Computed values

Compound; Space group; experiment; Functional; ΔE_f [eV atom⁻¹]
fluorite-type nickel disilicide; -; formation enthalpy -87.7 kJ/mol; PBEsol; -0.45
ScAuSe₂; R3̄m; -; SevenNet-0 (machine-learned potential); -1.09